Simulation summary

TASK run on N replacing O, plus added H, near the interface of an amorphous Al2O3 layer on amorphous InGa3Zn2O8, d_int = 6.3 Å (in a-InGa3Zn2O8, from interface #1) (remark: one site in one model; a metastable level in HSE06; the same calculation in HSE06 missed its lab check) finished: ε(+1/0) − E_VBM, a-InGa3Zn2O8 = 1.01 eV
TASK run on Ti on Ga's site near the interface of amorphous HfO2 on amorphous InGa3Zn2O8, 0.5 Å into the amorphous InGa3Zn2O8 from interface 2, at a site bonded to 4 O (remark: one site in one model; one charge is only metastable; the glass itself may hold the carrier; includes a wider rearrangement of the stack; not converged with the cell's size) finished: ε(+1/0) − E_VBM, a-InGa3Zn2O8 = 3.25 eV